Computed values

r²SCAN-L predicts that a Mn substitutional on Ru (MnRu) in CaRuRhC2 [I-4m2] (on 1 of 5 sublattice sites) has a density of states within about 0.4 eV of the Fermi level of 0.376 states/eV per atom. LDA gives a neutral O interstitial in Mg14YSc [P4/mmm] (64-atom cell) a density of states within about 0.4 eV of the Fermi level of 0.463 states/eV per atom.